First-principles data

compound, symmetry, system, theory, remark, result
PtSi, Pnma, "free-standing 1.08 nm thick (010) film, 6 atomic layers, 300 K, current along [100]", RPBE on rescaled r²SCAN geometries, not checked against measurements, ballistic conductance per unit width at E − EF = -0.2 eV 5.37 G₀/nm; ballistic conductance per unit width at E − EF = -0.1 eV 5.27 G₀/nm; ballistic conductance per unit width at E − EF = +0.1 eV 5.30 G₀/nm; ballistic conductance per unit width at E − EF = +0.2 eV 4.77 G₀/nm
W, Im-3m, "free-standing 0.63 nm thick (100) film, 4 atomic layers, 300 K, current along [011]", PBEsol on rescaled r²SCAN geometries, not checked against measurements; functionals differ widely on its moments, width-normalised Sharvin conductance GSh/W 8.46 G₀/nm; ballistic Landauer conductance per cross-sectional area G/A 1.04 ×10¹⁵ S/m²; conductance per unit cross section relative to bulk in the ballistic limit 1.15; fraction of bulk conductivity at the same constant scattering time 0.519
NiAl, Pm-3m, "free-standing 4.05 nm thick (110) film, 20 atomic layers, 300 K, current along [1-10]", DFT-r2SCAN, not checked against measurements, width-normalised Sharvin conductance GSh/W 46.0 G₀/nm; ballistic Landauer conductance per cross-sectional area G/A 0.881 ×10¹⁵ S/m²; conductance per unit cross section relative to bulk in the ballistic limit 0.857; fraction of bulk conductivity at the same constant scattering time 0.770
Mo, Im-3m, "free-standing 3.94 nm thick (100) film, 25 atomic layers, 300 K, current along [001]", RPBE on rescaled r²SCAN geometries, not checked against measurements, width-normalised Sharvin conductance GSh/W 40.5 G₀/nm; ballistic Landauer conductance per cross-sectional area G/A 0.790 ×10¹⁵ S/m²; conductance per unit cross section relative to bulk in the ballistic limit 0.634; fraction of bulk conductivity at the same constant scattering time 0.435
niobium phosphide, #109, "free-standing (112) slab, 0.44 nm thick,, [1-10] transport at 300 K, 4 atomic planes, top and bottom surfaces differ, upper one terminated by Nb", PBEsol + non-self-consistent spin-orbit coupling on rescaled r²SCAN geometries, not checked against measurements; very sensitive to the Fermi level, width-normalised Sharvin conductance GSh/W 0.386 G₀/nm; ballistic Landauer conductance per cross-sectional area G/A 0.0690 ×10¹⁵ S/m²; conductance per unit cross section relative to bulk in the ballistic limit 1.07; fraction of bulk conductivity at the same constant scattering time 0.465
niobium disilicide, #180, "free-standing (10-10) slab, 0.37 nm thick,, 5-layer slab, Si-terminated on both sides, outermost Si–Si interlayer spacing 0.66 Å before relaxation, transport along [0001] at 300 K", DFT-r2SCAN, not checked against measurements, ballistic conductance per unit width at E − EF = -0.2 eV 1.87 G₀/nm; ballistic conductance per unit width at E − EF = -0.1 eV 1.54 G₀/nm; ballistic conductance per unit width at E − EF = +0.1 eV 2.29 G₀/nm; ballistic conductance per unit width at E − EF = +0.2 eV 2.76 G₀/nm
TiSi2, Cmcm, "free-standing 0.9 nm thick (010) film, 6 atomic layers, both faces Si-terminated and cut 1.99 Å above the next Ti layer, 300 K, current along [001]", DFT-r2SCAN, not checked against measurements, ballistic conductance per unit width at E − EF = -0.2 eV 11.1 G₀/nm; ballistic conductance per unit width at E − EF = -0.1 eV 10.9 G₀/nm; ballistic conductance per unit width at E − EF = +0.1 eV 8.06 G₀/nm; ballistic conductance per unit width at E − EF = +0.2 eV 7.23 G₀/nm
rhodium aluminide, #221, "free-standing (110) slab, 1.89 nm thick,, number of atomic layers: 9, T: 300 K, transport axis: [1-10]", DFT-r2SCAN, not checked against measurements, ballistic conductance per unit width at E − EF = -0.2 eV 8.58 G₀/nm; ballistic conductance per unit width at E − EF = -0.1 eV 7.99 G₀/nm; ballistic conductance per unit width at E − EF = +0.1 eV 8.83 G₀/nm; ballistic conductance per unit width at E − EF = +0.2 eV 10.2 G₀/nm